First-principles data

DFT-r2SCAN run on Cu3Ag3In2 [R-3m], 2 + 2 superlattice finished: mean density of states in a window of roughly ±0.4 eV centred on EF = 0.291 states/eV per atom
BEEF-vdW run on ScInTeSe [Pm], 1 + 1 superlattice finished: mean density of states in a window of roughly ±0.4 eV centred on EF = 0.512 states/eV per atom